## substrate-free Hf0.5Zr0.5O2 film 5 cation layers thick, cut parallel to the (101) plane of the tetragonal P42/nmc crystal, alternating Hf/Zr planes, coverage of 4 O_ads (peroxo) per 45 Å² per side, indexed to a 3.6 × 3.6 × 5.2 Å cell
r²SCAN on r²SCAN+rVV10 geometries results
remark: not checked against measurements
energy of the crystal that it was cut from relative to the bulk monoclinic (P21/c) phase: 114.1 meV per cation